Relaxed structures from a DFT study of La on Hf's site next to Si on Hf's site in HfO2 (Pca21)

They can include metastable forms and reference structures, such as a clean host or a free molecule. Learned potentials proposed many of the starting structures, and made any amorphous part.

A periodic cell (Hf46LaO96Si, charge -1), relaxed in HSE06:
144
Lattice="-5.245 -10.0681 5.0615 -5.245 5.0341 -10.1229 5.245 -5.0341 -10.1229" pbc="T T T"
Hf -0.145 -1.204 -17.687
O -1.453 -4.88 -16.432
O -1.421 0.19 -16.398
O -0.76 -2.212 -15.913
Hf 0.181 -3.859 -15.18
Hf -2.462 -1.204 -15.179
Hf -2.371 -6.237 -15.119
O -3.835 -5.218 -14.025
O -1.172 -4.841 -13.888
O -3.815 -0.177 -13.922
O -1.178 0.165 -13.899
O -1.881 -7.213 -13.352
O -4.542 -2.873 -13.389
O 0.729 -2.82 -13.414
O -1.916 -2.18 -13.371
O -4.441 -7.817 -13.127
Hf -2.8 -3.87 -12.678
Hf -2.791 -8.907 -12.575
Hf -5.444 -6.189 -12.587
Hf -0.147 -6.231 -12.605
Hf 2.454 -3.873 -12.641
Hf -0.163 -1.18 -12.64
Hf -2.78 1.178 -12.643
O -4.038 -5.212 -11.415
O 3.708 -4.99 -11.432
O -1.432 -4.846 -11.384
O -4.03 -0.204 -11.397
O -1.426 0.195 -11.371
O -4.062 -10.239 -11.338
O -1.411 -9.853 -11.256
O 1.155 -5.208 -11.348
O -3.319 -2.867 -10.862
O 1.902 -2.824 -10.886
O -5.939 -2.21 -10.892
O -0.707 -2.173 -10.867
O -3.348 2.176 -10.876
O -6.005 -7.199 -10.836
O -0.696 -7.227 -10.827
O -3.316 -7.905 -10.737
Hf -2.431 -11.324 -10.11
Hf 0.207 -8.955 -10.067
Hf -5.083 -8.872 -10.112
Hf 2.747 -6.264 -10.089
Hf -2.423 -6.218 -10.118
Hf -5.064 -3.859 -10.117
Hf 0.166 -3.841 -10.106
Hf -2.444 -1.189 -10.119
Hf -5.064 1.151 -10.117
O -3.814 -5.235 -8.867
O -3.783 -0.195 -8.85
O -1.849 -12.749 -8.836
O -3.713 -10.254 -8.808
O 1.383 -5.213 -8.842
O 3.926 -4.984 -8.752
O -1.206 -4.863 -8.85
O -6.427 -4.848 -8.843
O -6.348 0.145 -8.839
O -1.19 0.18 -8.835
O -0.913 -10.307 -8.644
O -7.095 -2.191 -8.357
O -4.53 2.173 -8.364
O -4.584 -7.897 -8.29
O 0.71 -7.871 -8.319
O -1.873 -7.274 -8.334
O 3.346 -7.292 -8.332
O -7.186 -7.186 -8.312
O -4.504 -2.854 -8.347
O 0.755 -2.82 -8.331
O -1.881 -2.194 -8.341
Hf 2.472 -8.906 -7.591
Hf -5.419 -6.197 -7.579
Hf -0.156 -6.207 -7.585
Hf -2.779 -3.856 -7.599
Hf 2.469 -3.872 -7.596
Hf -7.993 -3.806 -7.553
Hf -5.37 -1.181 -7.583
Hf -0.156 -1.153 -7.553
Hf -2.782 1.194 -7.598
Si -0.046 -11.264 -7.547
Hf -2.838 -8.839 -7.522
O 0.961 -10.297 -6.583
O -0.974 -11.995 -6.387
O -9.208 -5.269 -6.368
O -4.089 -10.218 -6.293
O -4.031 -5.196 -6.345
O 1.231 -5.22 -6.328
O -6.636 -4.797 -6.313
O -1.406 -4.833 -6.336
O -4.045 -0.169 -6.313
O -1.459 0.201 -6.282
O -1.568 -9.602 -6.153
O -3.439 2.255 -5.927
O 1.88 -7.95 -5.777
O -3.429 -7.793 -5.814
O -6.001 -7.178 -5.801
O -0.689 -7.139 -5.752
O -3.322 -2.855 -5.813
O 1.907 -2.812 -5.832
O -8.489 -2.748 -5.849
O -5.891 -2.162 -5.772
O -0.717 -2.199 -5.817
Hf -2.497 -11.135 -5.101
Hf 0.103 -8.898 -5.092
Hf -7.75 -6.171 -5.066
Hf -2.444 -6.187 -5.059
Hf -5.058 -3.854 -5.057
Hf 0.179 -3.856 -5.072
La -0.003 -13.731 -5.04
Hf -5.126 -8.84 -5.037
Hf -2.429 -1.202 -5.026
O -3.827 -10.222 -3.764
O -1.212 -9.913 -3.751
O -3.825 -5.204 -3.824
O -1.187 -4.861 -3.805
O -6.468 -4.816 -3.77
O -3.805 -0.181 -3.777
O -1.114 0 -3.778
O -9.054 -5.243 -3.704
O -1.778 -12.362 -3.491
O -4.525 -7.853 -3.29
O -7.148 -7.231 -3.334
O -1.926 -7.214 -3.258
O -4.519 -2.849 -3.275
O 0.749 -2.83 -3.317
O -1.895 -2.259 -3.272
Hf -5.421 -6.191 -2.573
Hf -2.841 -8.86 -2.466
Hf -0.16 -6.225 -2.545
Hf -2.797 -3.881 -2.523
Hf -0.145 -1.23 -2.46
O -4.056 -5.237 -1.306
O -1.406 -4.864 -1.27
O -4.102 -10.203 -1.218
O -1.458 -9.885 -1.231
O -5.992 -7.225 -0.92
O -3.379 -2.866 -0.766
O -3.386 -7.867 -0.693
O -0.734 -2.223 -0.71
Hf -2.422 -6.224 -0.006
Hf -2.523 -11.19 0.051
Hf -5.229 -8.754 0.138
O -3.608 -5.041 1.117
O -3.813 -10.048 1.274
O -4.544 -7.539 1.853

A periodic cell (Hf46LaO96Si, charge -1), relaxed in DD-r2SCAN (21.2% exact exchange):
144
Lattice="-5.2256 -10.0338 5.043 -5.2256 5.0169 -10.086 5.2256 -5.0169 -10.086" pbc="T T T"
Hf -0.144 -1.2 -17.618
O -1.439 -4.859 -16.368
O -1.409 0.194 -16.336
O -0.752 -2.2 -15.839
Hf -2.369 -6.21 -15.063
Hf 0.18 -3.85 -15.12
Hf -2.454 -1.2 -15.119
O -3.836 -5.214 -13.962
O -3.81 -0.185 -13.867
O -1.179 -4.819 -13.834
O -1.182 0.167 -13.846
O -1.885 -7.181 -13.29
O -4.532 -2.874 -13.32
O 0.72 -2.82 -13.349
O -1.916 -2.167 -13.304
O -4.437 -7.805 -13.049
Hf -0.148 -6.209 -12.557
Hf -2.789 -3.86 -12.624
Hf 2.447 -3.864 -12.59
Hf -0.163 -1.175 -12.59
Hf -2.77 1.17 -12.593
Hf -2.779 -8.879 -12.523
Hf -5.424 -6.165 -12.534
O -4.015 -5.202 -11.364
O 3.696 -4.976 -11.386
O -4.008 -0.21 -11.352
O -4.04 -10.212 -11.291
O 1.155 -5.199 -11.302
O -1.419 -4.826 -11.337
O -1.413 0.199 -11.326
O -1.4 -9.816 -11.211
O -5.977 -7.166 -10.775
O -0.688 -7.198 -10.774
O -3.301 -2.867 -10.804
O 1.902 -2.825 -10.828
O -5.912 -2.197 -10.835
O -0.698 -2.16 -10.813
O -3.329 2.16 -10.821
O -3.295 -7.888 -10.679
Hf -2.423 -11.285 -10.072
Hf -5.064 -8.844 -10.071
Hf -2.416 -6.195 -10.076
Hf -5.048 -3.849 -10.073
Hf 0.165 -3.832 -10.066
Hf -2.436 -1.184 -10.078
Hf -5.046 1.143 -10.076
Hf 0.204 -8.927 -10.023
Hf 2.736 -6.244 -10.048
O -1.847 -12.704 -8.798
O -3.708 -10.228 -8.772
O -3.808 -5.226 -8.828
O 1.37 -5.203 -8.805
O -6.414 -4.827 -8.805
O -1.21 -4.843 -8.813
O -3.777 -0.202 -8.814
O -6.334 0.149 -8.802
O -1.193 0.182 -8.8
O 3.905 -4.967 -8.716
O -0.917 -10.27 -8.601
O 0.701 -7.855 -8.27
O 3.326 -7.263 -8.284
O -7.166 -7.157 -8.264
O -1.871 -7.244 -8.289
O -4.496 -2.854 -8.299
O 0.746 -2.819 -8.285
O -7.074 -2.178 -8.31
O -1.881 -2.181 -8.295
O -4.519 2.157 -8.32
O -4.572 -7.88 -8.243
Hf 2.463 -8.88 -7.557
Hf -0.156 -6.186 -7.552
Hf 2.458 -3.862 -7.563
Hf -2.769 -3.847 -7.566
Hf -5.351 -1.176 -7.55
Hf -2.772 1.186 -7.568
Si -0.043 -11.226 -7.514
Hf -2.823 -8.817 -7.495
Hf -5.399 -6.176 -7.546
Hf -7.966 -3.797 -7.524
Hf -0.158 -1.149 -7.521
O 0.965 -10.276 -6.545
O -0.979 -11.949 -6.365
O -4.067 -10.191 -6.268
O -9.17 -5.257 -6.34
O -4.01 -5.185 -6.316
O 1.233 -5.21 -6.3
O -6.606 -4.777 -6.287
O -1.395 -4.815 -6.308
O -4.022 -0.176 -6.285
O -1.448 0.205 -6.254
O -1.555 -9.566 -6.125
O -3.425 2.24 -5.896
O -3.409 -7.776 -5.781
O -5.971 -7.148 -5.763
O -3.305 -2.854 -5.776
O 1.905 -2.811 -5.795
O -8.448 -2.748 -5.814
O -0.71 -2.188 -5.781
O 1.881 -7.935 -5.737
O -0.679 -7.109 -5.712
O -5.865 -2.146 -5.733
Hf -2.49 -11.097 -5.077
Hf 0.102 -8.869 -5.063
La -0.008 -13.679 -5.017
Hf -5.107 -8.813 -5.016
Hf -2.438 -6.167 -5.036
Hf -7.721 -6.149 -5.042
Hf -5.042 -3.843 -5.034
Hf 0.177 -3.847 -5.048
Hf -2.423 -1.198 -5.004
O -3.818 -5.193 -3.804
O -6.451 -4.795 -3.751
O -1.192 -4.84 -3.785
O -3.799 -0.187 -3.759
O -1.119 0.003 -3.758
O -3.822 -10.194 -3.747
O -1.219 -9.874 -3.729
O -9.026 -5.231 -3.686
O -1.775 -12.315 -3.464
O -4.513 -7.833 -3.265
O -7.126 -7.202 -3.306
O 0.74 -2.831 -3.29
O -1.924 -7.185 -3.23
O -4.51 -2.848 -3.246
O -1.895 -2.247 -3.245
Hf -5.401 -6.17 -2.56
Hf -2.83 -8.835 -2.452
Hf -0.16 -6.203 -2.53
Hf -2.786 -3.872 -2.509
Hf -0.144 -1.225 -2.449
O -4.034 -5.229 -1.293
O -1.395 -4.845 -1.261
O -4.08 -10.177 -1.209
O -1.445 -9.847 -1.22
O -5.964 -7.196 -0.905
O -3.369 -7.851 -0.673
O -3.361 -2.868 -0.746
O -0.726 -2.212 -0.692
Hf -2.416 -6.202 -0.001
Hf -2.515 -11.153 0.057
Hf -5.212 -8.729 0.141
O -3.606 -5.037 1.126
O -3.811 -10.027 1.278
O -4.532 -7.52 1.86

A periodic cell (Hf46LaO96Si, charge -1), relaxed in r2SCAN:
144
Lattice="-5.2462 -10.0603 5.0588 -5.2462 5.0301 -10.1176 5.2462 -5.0301 -10.1176" pbc="T T T"
Hf -0.145 -1.204 -17.674
O -1.448 -4.871 -16.416
O -1.42 0.197 -16.384
O -0.753 -2.206 -15.888
Hf 0.181 -3.861 -15.168
Hf -2.463 -1.203 -15.168
Hf -2.378 -6.227 -15.111
O -3.847 -5.228 -14.005
O -1.179 -4.831 -13.875
O -3.82 -0.187 -13.908
O -1.181 0.169 -13.886
O -4.552 -2.881 -13.362
O 0.716 -2.83 -13.389
O -1.895 -7.201 -13.331
O -1.926 -2.173 -13.345
O -4.455 -7.824 -13.09
Hf -2.8 -3.87 -12.667
Hf -2.791 -8.903 -12.565
Hf -5.447 -6.181 -12.574
Hf -0.149 -6.226 -12.598
Hf 2.454 -3.872 -12.629
Hf -0.163 -1.179 -12.631
Hf -2.78 1.173 -12.634
O -4.034 -5.217 -11.399
O 3.706 -4.989 -11.421
O -1.429 -4.835 -11.371
O -4.028 -0.213 -11.385
O -1.423 0.201 -11.359
O -4.062 -10.24 -11.325
O 1.154 -5.215 -11.334
O -1.41 -9.838 -11.245
O 1.909 -2.832 -10.859
O -5.932 -2.203 -10.869
O -3.338 2.165 -10.853
O -5.998 -7.186 -10.808
O -0.689 -7.218 -10.807
O -3.312 -2.873 -10.838
O -0.699 -2.166 -10.845
O -3.308 -7.908 -10.712
Hf -2.433 -11.313 -10.105
Hf 0.204 -8.951 -10.055
Hf -5.085 -8.867 -10.104
Hf 2.745 -6.261 -10.082
Hf -2.424 -6.212 -10.11
Hf -5.066 -3.859 -10.108
Hf 0.164 -3.842 -10.099
Hf -2.445 -1.187 -10.112
Hf -5.066 1.146 -10.11
O -3.818 -5.243 -8.854
O -1.865 -12.73 -8.818
O -3.718 -10.258 -8.797
O 1.38 -5.218 -8.83
O -1.21 -4.854 -8.838
O -6.432 -4.839 -8.832
O -3.788 -0.204 -8.839
O -6.353 0.152 -8.827
O -1.193 0.185 -8.825
O 3.925 -4.978 -8.741
O -0.916 -10.295 -8.632
O -4.591 -7.9 -8.268
O 0.701 -7.876 -8.294
O -1.879 -7.264 -8.315
O 3.337 -7.281 -8.31
O -7.196 -7.177 -8.29
O -4.515 -2.862 -8.326
O 0.745 -2.827 -8.309
O -7.105 -2.183 -8.337
O -1.891 -2.187 -8.319
O -4.54 2.164 -8.346
Hf 2.475 -8.903 -7.581
Hf -5.419 -6.192 -7.572
Hf -0.156 -6.203 -7.577
Hf -2.781 -3.857 -7.592
Hf 2.467 -3.872 -7.589
Hf -7.996 -3.807 -7.55
Hf -5.371 -1.18 -7.575
Hf -2.784 1.19 -7.593
Si -0.044 -11.258 -7.539
Hf -2.835 -8.84 -7.521
Hf -0.159 -1.153 -7.548
O 0.968 -10.303 -6.564
O -0.984 -11.984 -6.383
O -9.208 -5.275 -6.358
O -4.087 -10.219 -6.284
O -4.03 -5.2 -6.334
O 1.233 -5.225 -6.318
O -6.636 -4.789 -6.305
O -1.405 -4.825 -6.326
O -4.042 -0.179 -6.302
O -1.458 0.209 -6.271
O -1.563 -9.589 -6.147
O -3.436 2.246 -5.914
O 1.889 -7.954 -5.754
O -3.42 -7.796 -5.797
O -5.993 -7.167 -5.78
O -3.316 -2.861 -5.794
O -8.483 -2.754 -5.834
O 1.915 -2.817 -5.814
O -5.887 -2.154 -5.751
O -0.71 -2.193 -5.798
O -0.68 -7.128 -5.729
Hf -2.499 -11.126 -5.095
Hf 0.103 -8.893 -5.083
Hf -7.751 -6.166 -5.061
Hf -2.447 -6.182 -5.055
Hf -5.061 -3.853 -5.052
Hf 0.178 -3.857 -5.067
La -0.007 -13.717 -5.034
Hf -5.127 -8.836 -5.034
Hf -2.432 -1.201 -5.021
O -3.832 -10.225 -3.755
O -3.829 -5.209 -3.815
O -1.192 -4.851 -3.796
O -6.473 -4.806 -3.762
O -3.809 -0.189 -3.767
O -1.116 0.006 -3.769
O -1.219 -9.897 -3.742
O -9.058 -5.246 -3.697
O -1.787 -12.346 -3.473
O -4.534 -7.854 -3.275
O -7.158 -7.22 -3.314
O -4.531 -2.855 -3.256
O 0.74 -2.838 -3.299
O -1.905 -2.252 -3.255
O -1.934 -7.204 -3.24
Hf -5.423 -6.186 -2.57
Hf -2.841 -8.857 -2.464
Hf -0.161 -6.219 -2.541
Hf -2.798 -3.882 -2.519
Hf -0.144 -1.229 -2.457
O -4.055 -5.244 -1.295
O -1.404 -4.855 -1.263
O -4.105 -10.202 -1.21
O -1.457 -9.873 -1.224
O -5.982 -7.214 -0.904
O -3.378 -7.871 -0.679
O -3.372 -2.875 -0.749
O -0.727 -2.218 -0.693
Hf -2.425 -6.219 -0.004
Hf -2.524 -11.184 0.055
Hf -5.226 -8.757 0.134
O -3.613 -5.049 1.13
O -3.818 -10.055 1.281
O -4.551 -7.546 1.861

A periodic cell (Hf102LaO208Si, charge -1), relaxed in r2SCAN:
312
Lattice="-5.2462 -15.0904 0 0 5.0301 -15.1764 15.7386 0 5.0588" pbc="T T T"
O -1.193 -4.834 -13.891
O 1.409 -0.218 -13.899
O -1.226 0.137 -13.918
O -3.818 -10.295 -13.844
O -1.885 -7.209 -13.355
O 0.697 -2.871 -13.354
O -1.935 -2.192 -13.357
O 0.711 -7.899 -13.34
O 0.687 2.128 -13.339
O 3.328 2.849 -13.349
Hf -2.785 -8.914 -12.611
Hf 2.454 -8.894 -12.639
Hf -0.152 -6.205 -12.624
Hf 2.458 -3.852 -12.63
Hf -0.174 -1.186 -12.635
Hf 5.069 -1.164 -12.633
Hf 2.451 1.174 -12.646
Hf 5.067 3.851 -12.644
O -4.028 -10.27 -11.356
O 1.212 -10.257 -11.378
O -1.394 -9.879 -11.365
O 3.82 -9.874 -11.375
O 1.216 -5.22 -11.362
O 6.408 -5.198 -11.363
O -1.414 -4.838 -11.379
O 3.82 -4.832 -11.363
O 1.205 -0.202 -11.367
O 6.442 -0.169 -11.374
O 3.826 0.198 -11.372
O 9.068 0.205 -11.384
O 11.639 4.814 -11.355
O 8.936 -4.566 -11.217
O 7.159 -7.881 -10.868
O 1.926 -7.896 -10.817
O -0.684 -7.191 -10.813
O 4.535 -7.196 -10.832
O 1.91 -2.855 -10.826
O 7.066 -2.774 -10.839
O -0.709 -2.171 -10.825
O 4.5 -2.155 -10.824
O 9.791 -2.1 -10.791
O 12.393 2.114 -10.837
O 1.924 2.16 -10.835
O 7.157 2.169 -10.824
O 9.775 2.847 -10.822
O 4.542 2.864 -10.816
O -3.273 -7.931 -10.727
Hf 7.997 -6.113 -10.174
Hf 10.595 -3.861 -10.156
Hf -2.461 -11.24 -10.105
Hf 0.171 -8.894 -10.111
Hf 5.408 -8.891 -10.118
La 10.488 -8.698 -10.111
Hf -2.443 -6.206 -10.097
Hf 2.784 -6.202 -10.103
Hf 0.164 -3.851 -10.105
Hf 5.368 -3.826 -10.09
Hf 2.77 -1.152 -10.101
Hf 13.27 -1.216 -10.122
Hf 8.021 -1.142 -10.106
Hf 10.646 1.147 -10.124
Hf 0.165 1.174 -10.116
Hf 5.398 1.177 -10.1
Hf 13.234 3.79 -10.088
Hf 8.03 3.853 -10.116
O -3.835 -10.236 -8.862
O 11.881 -5.243 -8.948
O 11.877 -0.231 -8.86
O 1.404 -10.253 -8.849
O 6.609 -10.265 -8.846
O 9.149 -10.008 -8.761
O -1.217 -9.859 -8.847
O 4.02 -9.858 -8.847
O 1.406 -5.217 -8.835
O 6.646 -5.204 -8.843
O 9.262 -4.868 -8.816
O -1.211 -4.831 -8.844
O 4.018 -4.835 -8.833
O 1.396 -0.181 -8.823
O 6.635 -0.19 -8.836
O 4.012 0.205 -8.835
O 9.257 0.199 -8.842
O 8.698 -7.312 -8.53
O 0.713 2.203 -8.352
O 0.708 -7.893 -8.291
O 5.982 -7.871 -8.313
O -1.915 -7.177 -8.27
O 3.335 -7.198 -8.292
O 5.921 -2.856 -8.271
O 11.161 -2.9 -8.285
O 0.694 -2.845 -8.296
O 3.315 -2.163 -8.3
O 8.548 -2.171 -8.304
O 5.946 2.173 -8.294
O 11.181 2.152 -8.317
O 13.819 2.768 -8.299
O 3.316 2.876 -8.276
O 8.56 2.872 -8.291
O 11.271 -7.843 -8.035
Hf -0.168 -11.222 -7.589
Hf 5.069 -11.241 -7.593
Hf -2.802 -8.882 -7.588
Hf 2.459 -8.891 -7.584
Hf 7.701 -8.911 -7.603
Hf -0.165 -6.202 -7.578
Hf 5.076 -6.201 -7.574
Hf 12.928 -3.878 -7.609
Hf 2.439 -3.839 -7.571
Hf 7.682 -3.848 -7.569
Hf 5.046 -1.157 -7.565
Hf 10.309 -1.194 -7.592
Hf -0.173 -1.145 -7.556
Hf 12.929 1.129 -7.59
Hf 7.691 1.178 -7.577
Hf 15.57 3.832 -7.575
Hf 10.306 -6.179 -7.534
Hf 2.404 1.2 -7.539
O -4.04 -10.243 -6.359
O 1.232 -10.255 -6.318
O 6.47 -10.251 -6.329
O 3.854 -9.859 -6.316
O -1.394 -9.848 -6.32
O 9.094 -9.849 -6.287
O 1.215 -5.211 -6.308
O 6.448 -5.209 -6.311
O 11.714 -5.228 -6.337
O -1.409 -4.839 -6.322
O 3.831 -4.825 -6.309
O 9.061 -4.835 -6.298
O 6.446 -0.183 -6.312
O 11.694 -0.22 -6.323
O 1.147 -0.141 -6.279
O 3.805 0.205 -6.303
O 9.075 0.182 -6.323
O 14.322 0.182 -6.319
O -0.67 -12.23 -5.793
O -3.346 -7.874 -5.796
O 1.944 -7.884 -5.772
O 7.178 -7.871 -5.807
O -0.688 -7.193 -5.76
O 4.557 -7.187 -5.761
O 7.155 -2.851 -5.759
O 12.413 -2.874 -5.778
O 1.91 -2.827 -5.772
O -0.719 -2.191 -5.799
O 9.781 -2.176 -5.766
O 7.187 2.163 -5.756
O 12.41 2.159 -5.794
O 9.795 2.86 -5.785
O 15.036 2.864 -5.766
O -3.367 -12.892 -5.749
O 9.77 -7.176 -5.748
O 4.519 -2.142 -5.748
Hf -2.421 -11.234 -5.074
Hf 2.814 -11.232 -5.051
Hf 8.034 -11.238 -5.063
Hf 0.194 -8.885 -5.055
Hf 5.435 -8.885 -5.054
Hf 10.67 -8.878 -5.062
Hf -2.453 -6.208 -5.074
Hf 0.168 -3.853 -5.056
Hf 5.398 -3.832 -5.053
Hf 13.28 -1.187 -5.051
Hf 10.661 1.167 -5.074
Hf 2.798 -6.195 -5.047
Hf 8.022 -6.199 -5.02
Hf 10.664 -3.856 -5.047
Hf 8.036 -1.166 -5.048
Hf 2.741 -1.114 -5.027
Hf 5.42 1.18 -5.047
Hf 0.034 1.299 -4.938
O -3.598 -10.059 -3.935
O 1.463 -10.245 -3.782
O 6.67 -10.241 -3.791
O -1.099 -9.866 -3.77
O 4.066 -9.867 -3.782
O 9.271 -9.831 -3.757
O 1.421 -5.213 -3.782
O 6.646 -5.204 -3.781
O 11.904 -5.216 -3.798
O -1.199 -4.857 -3.797
O 4.034 -4.822 -3.779
O 9.279 -4.831 -3.776
O 6.664 -0.19 -3.784
O 11.896 -0.195 -3.797
O 1.428 0.001 -3.789
O 4.056 0.196 -3.782
O 9.281 0.193 -3.793
O 14.525 0.197 -3.784
O -1.858 -12.227 -3.281
O 8.565 -12.222 -3.293
O 5.972 -7.877 -3.254
O -1.914 -7.197 -3.259
O 0.728 -2.849 -3.265
O 11.185 2.174 -3.301
O 0.73 -12.92 -3.243
O -4.544 -12.58 -3.205
O 3.338 -12.224 -3.235
O 0.733 -7.88 -3.24
O 11.186 -7.884 -3.242
O 3.343 -7.191 -3.238
O 8.557 -7.178 -3.208
O 5.94 -2.855 -3.231
O 11.191 -2.859 -3.246
O 8.567 -2.159 -3.23
O 13.807 -2.159 -3.24
O 3.299 -2.136 -3.222
Hf 10.336 -11.209 -2.571
Hf -2.741 -13.872 -2.504
Hf -0.129 -11.231 -2.527
Hf 5.104 -11.243 -2.516
Hf -2.756 -8.874 -2.542
Hf 2.48 -8.884 -2.519
Hf 7.71 -8.89 -2.495
Hf -0.158 -6.205 -2.535
Hf 5.088 -6.198 -2.524
Hf 10.327 -6.214 -2.506
Hf 12.948 -3.853 -2.525
Hf 2.465 -3.848 -2.512
Hf 7.701 -3.85 -2.52
Hf -0.147 -1.222 -2.463
Hf 5.078 -1.165 -2.521
Hf 10.331 -1.167 -2.525
Hf 7.716 1.176 -2.528
Hf 12.942 1.183 -2.548
O 1.225 -10.24 -1.253
O 6.451 -10.225 -1.262
O -1.44 -9.897 -1.255
O 1.216 -5.237 -1.259
O 6.464 -5.214 -1.256
O 11.709 -5.213 -1.268
O -1.414 -4.872 -1.262
O 3.846 -4.84 -1.255
O 9.086 -4.824 -1.254
O 1.306 -0.265 -1.313
O 6.479 -0.198 -1.259
O 11.704 -0.195 -1.261
O 3.872 0.233 -1.257
O 9.097 0.197 -1.262
O 3.841 -9.866 -1.249
O 14.285 0.219 -1.227
O 9.087 -9.814 -1.143
O 7.069 -12.853 -0.863
O 9.781 -12.229 -0.897
O -3.226 -12.832 -0.779
O 1.943 -12.931 -0.703
O -0.628 -12.212 -0.691
O 4.53 -12.23 -0.708
O 1.923 -7.891 -0.699
O 7.153 -7.867 -0.711
O -0.722 -7.235 -0.731
O 4.546 -7.208 -0.716
O 9.811 -7.191 -0.69
O 1.922 -2.891 -0.682
O 7.167 -2.861 -0.7
O 12.403 -2.87 -0.713
O -0.711 -2.214 -0.678
O 4.537 -2.16 -0.711
O 9.791 -2.165 -0.706
Hf 0.188 -13.926 0.012
Hf 5.423 -13.919 -0.012
Hf -2.381 -11.254 0.038
Hf 8.08 -11.314 -0.006
Hf 2.802 -11.236 0.008
Hf 0.181 -8.889 0.011
Hf 5.434 -8.883 0.009
Hf 2.799 -6.205 0.006
Hf 8.056 -6.203 -0.008
Hf 0.165 -3.891 0.022
Hf 10.661 -3.859 0.005
Hf 5.412 -3.849 0.004
Hf 8.045 -1.168 0.001
Hf 13.305 -1.197 0.021
Hf 2.764 -1.148 -0.003
Hf 10.705 -8.926 0.058
O -1.21 -14.905 1.268
O 8.615 -12.716 1.308
O 1.429 -10.252 1.282
O 6.787 -10.244 1.286
O 4.074 -9.885 1.279
O 6.66 -5.241 1.277
O 11.9 -5.234 1.257
O 9.27 -4.855 1.275
O 4.035 -4.844 1.271
O 6.658 -0.201 1.272
O 11.909 -0.202 1.272
O 14.612 0.011 1.278
O 9.283 0.194 1.268
O 9.593 -10.294 1.473
O 5.95 -12.905 1.794
O 3.322 -12.226 1.833
O 5.922 -7.891 1.83
O 11.194 -7.878 1.841
O 8.608 -7.284 1.768
O 3.322 -7.202 1.817
O 5.94 -2.871 1.819
O 11.179 -2.881 1.828
O 13.82 -2.252 1.805
O 8.558 -2.168 1.819
Hf 7.692 -13.947 2.528
Hf 5.072 -11.252 2.542
Hf 10.323 -6.206 2.531
Hf 7.686 -3.855 2.531
Hf 12.947 -3.893 2.526
Hf 10.313 -1.186 2.536
Si 10.462 -11.256 2.569
Hf 7.659 -8.845 2.596
O 11.484 -10.303 3.543
O 9.528 -11.979 3.735
O 14.196 0.032 3.743
O 11.707 -5.269 3.794
O 12.391 -7.972 4.369
